DFT results

hybrid DFT (HSE06) predicts that the Ga_{Zr}-Ga_{Zr} complex in monoclinic ZrO2 (No. 14) (spin-1/2 center with charge -1 and roughly C1 symmetry) (remark: this charge is never the stable one) has a net unpaired spin on all gallium atoms combined of -0.01 electrons, a net unpaired spin on all oxygen atoms combined of 1.02 electrons and a net unpaired spin on all zirconium atoms combined of -0.01 electrons.
DD-PBE0 on HSE06 geometries gives Rh_{i} in wurtzite GaN (spin-1/2 center with charge +2, near-Cs symmetry) a net unpaired spin on all gallium atoms combined of 0.04 electrons, a net unpaired spin on all nitrogen atoms combined of 0.30 electrons and a net unpaired spin on all rhodium atoms combined of 0.65 electrons.
PBEsol on HSE06 geometries gives Hf_{Ga} in zinc blende GaP (charge: 0 e, spin state: S = 1/2, approximate point group: 222 (D2)) a net unpaired spin on all gallium atoms combined of 0.24 electrons, a net unpaired spin on all hafnium atoms combined of 0.45 electrons and a net unpaired spin on all phosphorus atoms combined of 0.31 electrons.
PBEsol on HSE06 geometries gives W_{In} in InGaZnO4 (No. 10) (Ga and Zn ordered in rows, charge +1, spin 1, on the In site with 6 O at a mean 2.19 Å, about C2h symmetry) (remark: sensitive to the k-mesh) a net unpaired spin on all gallium atoms combined of 0.02 electrons, a net unpaired spin on all indium atoms combined of 0.12 electrons, a net unpaired spin on all oxygen atoms combined of 0.50 electrons, a net unpaired spin on all tungsten atoms combined of 1.33 electrons and a net unpaired spin on all zinc atoms combined of 0.02 electrons.
DD-PBE0 on HSE06 geometries gives Hg_{Ga} in monoclinic Ga2O3 (charge +1, spin 1, on the Ga site with 6 O at a mean 2.00 Å, about Cs symmetry) a net unpaired spin on all gallium atoms combined of -0.01 electrons, a net unpaired spin on all mercury atoms combined of 0.41 electrons and a net unpaired spin on all oxygen atoms combined of 1.60 electrons.